DFT results

NbWRu6Si4 (I4/mmm), -0.5% uniaxial strain along [001] | mBEEF | calculated band gap 0.00 eV